DFT results

formula & space group & functional & mean distance from W to its 14 nearest neighbours [Å] & mean distance from Nb to its 14 nearest neighbours [Å] \\
\hline
Nb$_{2}$W$_{4}$PtAl intermetallic & Pm & r²SCAN & 2.932 & 2.939 \\